Computed values

With r2SCAN+rVV10, we obtain for the W(110) surface carrying 7.1 adsorbed sulfur atoms per nm², with no termination before adsorption (0.85 nm^2 surface supercell) (remark: from a provisional projection) a mean ICOHP of the intact back bonds to W before the modification (surface W bonded to 2 S of the added atoms) of -2.60 eV and a mean ICOHP of the intact back bonds to W after the modification (surface W bonded to 2 S of the added atoms) of -2.29 eV.